- In3Gd2Yb (space group No. 164): DFT-r2SCAN (remark: 4f moments left out) net magnetic moment μ 2.46 μB per atom
- NiCoFeMn(11-20) surface (space group No. 156), t_film = 7.3 Å: DFT-PBEsol (remark: doubtful: the cells may differ in a second way, such as a distortion that only some of them made, so their differences needn't come from the stated change) net magnetic moment μ 0.97 μB per atom
- Nd2Be2SiO7(100) surface (space group No. 113), t_film = 3.7 Å: DFT-PBEsol net magnetic moment μ 0.50 μB per atom
- AgRh5Co6Al4 (space group Cm): DFT-r2SCAN (remark: doubtful: it relaxed to a cell whose proportions differ from the given one's by over 8%) net magnetic moment μ 0.78 μB per atom
- Ga4Ni4RuFe3Mn4 (space group No. 215): DFT-PBEsol net magnetic moment μ 1.01 μB per atom
- OsRuSrO6(11-20) surface (space group No. 149), t_film = 10.5 Å: DFT-PBEsol net magnetic moment μ 0.11 μB per atom
- Mn9SiGe2 (space group No. 164): DFT-HSE06 (remark: doubtful: the cell isn't fully relaxed) net magnetic moment μ 3.21 μB per atom
- Co3NiCu3 (space group Imm2), (010) surface, 3.5 Å film: DFT-PBEsol net magnetic moment μ 0.86 μB per atom